Computed values

PBEsol+DMFT gives RuPb$_2$ (#140) a largest long-lived d-shell local moment in the paramagnetic state of 0.210 Bohr magnetons, a largest instantaneous d-shell magnetic moment of 1.502 Bohr magnetons and a quasiparticle mass renormalisation of 1.222. HSE06 predicts that HgSiS (Pmn21) (remark: doubtful: it relaxed to a cell whose proportions differ from the given one's by over 8%) has an incompressibility of 17 GPa. PBEsol gives Mo$_4$Pt$_3$Ag (#35) a heat of formation of -0.13 eV/atom. PBEsol predicts that MgSc$_2$HfN$_4$ (#10) (+3% uniaxial strain along [100], other dimensions held) (remark: without LO-TO splitting) has a highest Γ-point phonon frequency of 647 1/cm. HSE12 predicts that BaNi$_2$P$_2$ (#139) (+3.6% biaxial strain in the (001) plane, other dimensions held) (remark: doubtful: it relaxed to a cell whose proportions differ from the given one's by over 8%; without LO-TO splitting) has a highest Γ-point phonon frequency of 327 1/cm. PBEsol predicts that SiGe3 (R3m) (remark: without LO-TO splitting) has a highest Γ-point phonon frequency of 396 1/cm. r2SCAN predicts that Ti$_4$Co$_3$Cu (#47) (+4.5% shear strain between [100] and [010]) (remark: doubtful) has an average distance from each atom to its closest neighbor of 2.554 Å, a smallest first-neighbour distance of copper of 2.554 Å and a first-shell Cu bond distance (max.) of 2.665 Å. HSE06 predicts that YSc$_3$Al$_2$N$_6$ (#10) has an avg. NN distance at the Al site (6 neighbors) of 2.193 Å. r2SCAN+rVV10 predicts that Pt$_2$Al (#36) has an electronic density of states near the Fermi level (within about 0.2 eV) of 0.457 states/eV per atom. PBEsol gives GaAl$_2$P$_3$ (#44) (+2% uniaxial strain along [100], other dimensions held) an E(ε) − E(0) of 3.830 meV per atom and a σ$_{uniaxial}$ (tensile > 0) of 3.056 GPa. PBEsol predicts that SbGa$_3$Se$_4$Te$_2$ (#8) has a mean atomic volume of 28.3 Å3/atom. vdW-DF-cx predicts that Hf2SnPtSe8 (P2/m) has a calculated band gap of 0.00 eV. MACE-MPA-0 (machine-learned potential) gives CsK2TlCl4 (P2/m) (+2.4% biaxial strain in the (001) plane) a mean atomic volume of 36.8 Å3/atom. HSE06 gives PdAlTe$_4$ (#12) (-1.6% biaxial strain in the (001) plane) an electronic density of states near the Fermi level (within about 0.2 eV) of 0.317 states/eV per atom. LDA+SOC gives BaSrPd2Ga2 (P-3m1) a calculated band gap of 0.00 eV. BLYP+D3(BJ) predicts that CaO$_4$Br$_2$ (#68) (on the lattice of SrO4Br2) has a frequency of the lowest Γ-point optical mode (negative values denote imaginary frequencies) of 69.78 1/cm.